crystal & case & functional & remark & energy relative to AbA BaC stacking [meV per unit cell] & interlayer spacing between the facing atomic planes [Å] & electrostatic potential step (vacuum above minus below) [mV] \\
\hline
an antiparallel bilayer of MgCl2 on H-MoTe2 in AbA AcB stacking & sites lettered from the bottom, anions in capitals, strained to a common lattice & r2SCAN+rVV10 & not checked against measurements & 51.26 & 3.996 & 82.1 \\